DFT results

Within r²SCAN, Sb4(AsO4)3(PO4) [P21/m] is found to have a mean mass of the heavier carrier of 1.57 mₑ and a ratio of the heavier carrier's mean mass to the lighter one's of 1.25.

BaSn2O3 [R-3m] was studied in r²SCAN, where its mean mass of the heavier carrier equals 0.42 mₑ.

Within r2SCAN+rVV10, Sr2PbSe3 [P-3m1] is found to have a mean mass of the heavier carrier of 0.59 mₑ.

Na2AgSbS3 [Cm] was studied in r²SCAN, where its mean mass of the heavier carrier equals 0.88 mₑ and its ratio of the heavier carrier's mean mass to the lighter one's equals 1.44.

CsSnBr2Cl [Pmc2_1] was studied in r2SCAN+rVV10, where its mean mass of the heavier carrier equals 0.21 mₑ.

Hg3In2Se6 [R3] was studied in r2SCAN+rVV10, where its mean mass of the heavier carrier equals 1.19 mₑ.

NaSr2SbO [Pmma] was studied in r²SCAN, where its mean mass of the heavier carrier equals 0.45 mₑ.

Within r2SCAN+rVV10, BaS3 [P-42_1m] is found to have a mean mass of the heavier carrier of 1.52 mₑ.